Computed values

crystal	case	method	remark	energy of reaction of HF with the clean slab to give surface charges and H₂O, per charge pair (negative if downhill) [eV]
free-standing (101) slab of polar orthorhombic (Pca21) Hf₀.₅Zr₀.₅O₂ with 8 cation layers	polar axis c, Hf and Zr in alternate planes, with 2 × (F⁻ added on the positive face and O replaced by F on the negative face) per 37 Å² cell	HSE06 on r2SCAN+rVV10 geometries	not checked against measurements; includes the effect of the field from its faces' net charge; the bare film is only metastable; it may have no barrier to the lower form; only metastable	-2.459